First-principles data

rev-vdW-DF2 gives an ordered monolayer of the carboxylic acid C13H23F3O2 (R-COOH → RCOO* + ½ H2, R = 12,12,12-trifluorododecyl) on clean NiAl(110) (molecules packed at 4.33 per nm², 1 to a cell) (remark: this kind of calculation missed its lab check) a SAM thickness (uncoated surface's top atom to molecules' top atom, H atoms excluded) of 15.8 angstrom.

rev-vdW-DF2 predicts that an ordered monolayer of the amine C6H7N (R-NH2 → RNH2*, R = phenyl) on unmodified nickel (111) (molecules packed at 3.85 per nm², 2 to a cell) (remark: this kind of calculation missed its lab check) has a SAM thickness (uncoated surface's top atom to molecules' top atom, H atoms excluded) of 5.3 angstrom.

rev-vdW-DF2 predicts that an ordered monolayer of the phosphonic acid C11H25O3P (R-PO(OH)2 → RPO3H* + H*, R = undecyl, H* on a surface anion) on bare GaN(10-10) (3.04 molecules per nm², 1 per cell) (remark: this kind of calculation missed its lab check; protons moved, so the layer isn't quite the equation's product) has a SAM thickness (uncoated surface's top atom to molecules' top atom, H atoms excluded) of 10.7 angstrom.

rev-vdW-DF2 gives an ordered monolayer of the aminosilane C16H21NSi (O-H* + R-SiMe2(NMe2) → O-SiMe2R* + HNMe2, R = biphenyl-4-yl) on 4H-SiC(0001), with one OH on each top Si atom (molecules packed at 3.05 per nm², 2 to a cell) (remark: this kind of calculation missed its lab check; on the hexagonally stacked one of this polytype's two terraces) a SAM thickness (uncoated surface's top atom to molecules' top atom, H atoms excluded) of 8.9 angstrom.

rev-vdW-DF2 predicts that an ordered monolayer of the carboxylic acid C11H5F17O2 (R-COOH → RCOO* + ½ H2, R = 1H,1H,2H,2H-perfluorodecyl) on unmodified aluminum (111) (molecules packed at 3.63 per nm², 1 to a cell) (remark: this kind of calculation missed its lab check) has a SAM thickness (uncoated surface's top atom to molecules' top atom, H atoms excluded) of 14.9 angstrom.

rev-vdW-DF2 gives an ordered monolayer of the phosphonic acid C6H2F5O3P (R-PO(OH)2 → RPO3H* + H*, R = pentafluorophenyl, H* on a surface anion) on bare α-Al2O3(0001) (2.04 molecules per nm², 2 per cell) (remark: this kind of calculation missed its lab check; protons moved, so the layer isn't quite the equation's product; includes a rearrangement of the surface) a SAM thickness (uncoated surface's top atom to molecules' top atom, H atoms excluded) of 8.5 angstrom.

rev-vdW-DF2 gives an ordered monolayer of the phosphonic acid C11H23O3P (R-PO(OH)2 → RPO3H* + H*, R = undec-10-enyl, H* on a surface anion) on unpassivated (10-10) face of wurtzite ZnO (molecules packed at 2.39 per nm², 2 to a cell) (remark: this kind of calculation missed its lab check; protons moved, so the layer isn't quite the equation's product) a SAM thickness (uncoated surface's top atom to molecules' top atom, H atoms excluded) of 9.0 angstrom.

rev-vdW-DF2 gives an ordered monolayer of the carboxylic acid C7H6O2 (R-COOH → RCOO* + ½ H2, R = phenyl) on unmodified copper (110) (molecules packed at 3.19 per nm², 2 to a cell) (remark: this kind of calculation missed its lab check) a SAM thickness (uncoated surface's top atom to molecules' top atom, H atoms excluded) of 4.4 angstrom.